Task: estimate the r²SCAN+U result for Na3Fe5O9 in P21.
Answer: ΔEf -1.7 eV/atom